Q: What does PBEsol give for orthorhombic Ag5AuHf6 [No. 35] (remark: without LO-TO splitting)?
A: The top zone-centre optical mode is 166 cm-1.

Task: estimate the G0W0+BSE result for RbNa2SbSeS3 [Cm].
Answer: binding energy of the lowest Q = 0 exciton 1.069 eV, photon energy of the first optically allowed exciton resonance 3.464 eV and real part of the complex refractive index at 589 nm with excitonic effects 2.070

Task: estimate the LDA result for rhombohedral Cd2S3TeZn2 [No. 160].
Answer: atomic volume 23.4 Å³/atom

Q: What does r2SCAN give for tetragonal Au4KP2Rb [No. 82]?
A: The effective mass of electrons is 0.16 m_e.